First-principles data

| crystal | space group | functional | formation energy from the elements [eV per atom] | measured |
|---|---|---|---|---|
| WGa15Si8Te8 | C2 | r2SCAN+rVV10 | -0.1 | - |
| thallium calcium bromide (Tl2Ca3Br8) | C2/m | r2SCAN+rVV10 | -1.9 | - |
| yttrium rhodium zirconium nitride (Y7RhZr8N16) | P-1 | r²SCAN | -1.8 | - |
| Pb2Mn3O8 | C2/m | r2SCAN+rVV10 | -1.9 | - |
| calcium molybdenum oxide (Ca2MoO5) | C2 | r²SCAN | -2.8 | - |
| Nb3Ni2 | I4/mmm | r2SCAN+rVV10 | -0.1 | - |
| Y2Te2S | Fddd | r2SCAN+rVV10 | -1.9 | - |
| Mg3CdO4 | Pmn21 | r²SCAN | -2.5 | - |
| Ti2Ni3Be intermetallic | P63/mmc | r²SCAN | -0.4 | - |
| rubidium silver hafnium telluride (RbAgHfTe3) | P21/m | r²SCAN | -0.9 | - |
| half-Heusler ZrPdSn | - | vdW-DF3-opt2 | -0.8 | - |
| SnS2 | P42/nmc | HSE06+D3 | -0.4 | SnS2 (P-3m1): formation enthalpy = -40 kcal/mol (298 K) |